Computed values

| Crystal | System | Theory | Remark | Stable charge state q at E_F = E_V (amorphous In2O3) [e] |
|---|---|---|---|---|
| V_O + N near the interface of a-HfO2 on a-In2O3 | at a depth of 0.0 Å in amorphous HfO2 from interface 1 | HISS | one site in one model; shallow levels aren't counted; the defect moves or rebonds away from this site; includes a wider rearrangement of the stack; a more oxidized form may be more stable; its depth differs with its charge | 5 |